DFT results

DFT (r2SCAN) run on monoclinic K₂SnSi₃O₉·H₂O (space group P2₁/c, monoclinic) finished: ρ = 3.05 g/cm^3, formation energy with respect to competing phases = 8 meV atom⁻¹, cohesive energy = 5.30 eV per atom
DFT (r2SCAN) run on orthorhombic B₄As₃P (space group Pmn2₁, orthorhombic) finished: ρ = 4.72 g/cm^3, formation energy with respect to competing phases = 35 meV atom⁻¹, cohesive energy = 4.78 eV per atom
DFT (r2SCAN) run on orthorhombic Co₃GeSi₅ (space group Cmce, orthorhombic) finished: ρ = 5.66 g/cm^3, formation energy with respect to competing phases = 55 meV atom⁻¹, cohesive energy = 4.91 eV per atom, Fermi-level density of states = 0.30 per eV per atom
DFT (r2SCAN) run on hexagonal Zr₂BeBN (space group P6̄m2, hexagonal) finished: ρ = 5.99 g/cm^3, formation energy with respect to competing phases = 245 meV atom⁻¹, cohesive energy = 6.19 eV per atom, Fermi-level density of states = 0.31 per eV per atom
r²SCAN+rVV10 run on cubic Nd₄SbTe₃ (space group Pm3̄m, cubic) finished: ρ = 7.03 g/cm^3, formation energy with respect to competing phases = 3 meV atom⁻¹, Fermi-level density of states = 0.51 per eV per atom
r²SCAN+rVV10 run on Pt2ZrSe4 (space group I41/a) finished: ρ = 9.17 g/cm^3, cohesive energy = 4.96 eV per atom
r²SCAN+U run on ZnNiPdO4 (space group P2/m) finished: ρ = 6.39 g/cm^3
DFT (r2SCAN) run on tetragonal SrCa₂Co₃N₃ (space group P4₂/mmc, tetragonal) finished: ρ = 4.59 g/cm^3, formation energy with respect to competing phases = 2 meV atom⁻¹, cohesive energy = 4.50 eV per atom
DFT (r2SCAN) run on hexagonal V₃P₂S (space group P6₃/mmc, hexagonal) finished: ρ = 4.81 g/cm^3, formation energy with respect to competing phases = 64 meV atom⁻¹, cohesive energy = 4.94 eV per atom, Fermi-level density of states = 0.37 per eV per atom
r²SCAN+rVV10 run on monoclinic HfTi₂B₆ (space group C2/m, monoclinic) finished: ρ = 6.97 g/cm^3, formation energy with respect to competing phases = 25 meV atom⁻¹, cohesive energy = 7.13 eV per atom, Fermi-level density of states = 0.12 per eV per atom
DFT (r2SCAN) run on chalcopyrite BeSiAs₂ finished: ρ = 4.10 g/cm^3, formation energy with respect to competing phases = -118 meV atom⁻¹, cohesive energy = 3.85 eV per atom
DFT (r2SCAN) run on monoclinic LuRuSi₃ (space group P2/m, monoclinic) finished: ρ = 7.08 g/cm^3, formation energy with respect to competing phases = 87 meV atom⁻¹, cohesive energy = 5.52 eV per atom, Fermi-level density of states = 0.32 per eV per atom
DFT (r2SCAN) run on orthorhombic Ti₂MnNi₃Sb₃ (space group Amm2, orthorhombic) finished: ρ = 7.85 g/cm^3, formation energy with respect to competing phases = 213 meV atom⁻¹, cohesive energy = 4.14 eV per atom, Fermi-level density of states = 0.56 per eV per atom
DFT (r2SCAN) run on NbMn2Co4Al (space group P4/mmm) finished: ρ = 7.82 g/cm^3, formation energy with respect to competing phases = 24 meV atom⁻¹, cohesive energy = 4.72 eV per atom, Fermi-level density of states = 0.25 per eV per atom
r²SCAN+rVV10 run on Ba2BiMgO6 (space group Fm-3m) finished: ρ = 6.99 g/cm^3, formation energy with respect to competing phases = 68 meV atom⁻¹, cohesive energy = 4.85 eV per atom, Fermi-level density of states = 0.54 per eV per atom
DFT (r2SCAN) run on monoclinic BONH₂ (space group Cc, monoclinic) finished: ρ = 2.32 g/cm^3, formation energy with respect to competing phases = 19 meV atom⁻¹, cohesive energy = 4.92 eV per atom
DFT (r2SCAN) run on trigonal Ag₂Be₆GaAlO₁₀ (space group P3̄m1, trigonal) finished: ρ = 5.07 g/cm^3, formation energy with respect to competing phases = 38 meV atom⁻¹, cohesive energy = 5.64 eV per atom
DFT (r2SCAN) run on RaThHg2Pb2 (space group P-6m2) finished: ρ = 10.67 g/cm^3, cohesive energy = 2.81 eV per atom, Fermi-level density of states = 0.121 per eV per atom
DFT (PBEsol) run on NbMo3N2 (space group P4mm) finished: ρ = 9.48 g/cm^3, formation energy with respect to competing phases = 35 meV atom⁻¹, Fermi-level density of states = 0.39 per eV per atom
DFT (r2SCAN) run on tetragonal VBO₄ (space group I4̄, tetragonal) finished: ρ = 2.48 g/cm^3, formation energy with respect to competing phases = 17 meV atom⁻¹, cohesive energy = 6.19 eV per atom
DFT (r2SCAN) run on monoclinic Ca₁₆Si₁₄BAsN₃₂ (space group P2, monoclinic) finished: ρ = 3.42 g/cm^3, formation energy with respect to competing phases = 44 meV atom⁻¹, cohesive energy = 5.42 eV per atom
r²SCAN+U run on orthorhombic FeSbO₃ (space group Pnma, orthorhombic) finished: ρ = 6.36 g/cm^3, formation energy with respect to competing phases = 184 meV atom⁻¹
DFT (r2SCAN) run on trigonal Al₃CrZr₂₄N₃₂ (space group P3̄m1, trigonal) finished: ρ = 6.29 g/cm^3, formation energy with respect to competing phases = 144 meV atom⁻¹, cohesive energy = 6.74 eV per atom, Fermi-level density of states = 0.20 per eV per atom
r²SCAN+U run on Ac2CuO4 (space group I4/mmm) finished: ρ = 8.73 g/cm^3, formation energy with respect to competing phases = 38 meV atom⁻¹
r²SCAN+D4 run on rhombohedral Y₃N₂F₂ (space group R3̄m, rhombohedral) finished: ρ = 5.61 g/cm^3, formation energy with respect to competing phases = 35 meV atom⁻¹, Fermi-level density of states = 0.15 per eV per atom
DFT (r2SCAN) run on tetragonal Li₂NdAgBi (space group P4/nmm, tetragonal) finished: ρ = 7.12 g/cm^3, Fermi-level density of states = 0.422 per eV per atom
r²SCAN+rVV10 run on trigonal Ti₃Fe₅ZnSn₃ (space group P3m1, trigonal) finished: ρ = 8.04 g/cm^3, formation energy with respect to competing phases = 96 meV atom⁻¹, cohesive energy = 4.41 eV per atom, Fermi-level density of states = 0.47 per eV per atom
r²SCAN+rVV10 run on cubic Ir₆Ga₂B (space group Fm3̄m, cubic) finished: ρ = 17.73 g/cm^3, formation energy with respect to competing phases = 103 meV atom⁻¹, cohesive energy = 6.60 eV per atom, Fermi-level density of states = 0.57 per eV per atom
optB86b-vdW run on trigonal NaPt₂S₃ (space group P3̄m1, trigonal) finished: ρ = 6.98 g/cm^3, formation energy with respect to competing phases = -1 meV atom⁻¹
DFT (PBEsol) run on orthorhombic Lu₄As₃Se (space group Cmmm, orthorhombic) finished: ρ = 9.49 g/cm^3, formation energy with respect to competing phases = -1 meV atom⁻¹, Fermi-level density of states = 0.19 per eV per atom
DFT (r2SCAN) run on cubic In₇Te (space group Fm3̄m, cubic) finished: ρ = 6.91 g/cm^3, formation energy with respect to competing phases = 98 meV atom⁻¹, cohesive energy = 2.40 eV per atom, Fermi-level density of states = 0.38 per eV per atom
DFT (r2SCAN) run on hexagonal BaC₆ (space group P6₃/mmc, hexagonal) finished: ρ = 4.06 g/cm^3, formation energy with respect to competing phases = -33 meV atom⁻¹, cohesive energy = 6.96 eV per atom, Fermi-level density of states = 0.21 per eV per atom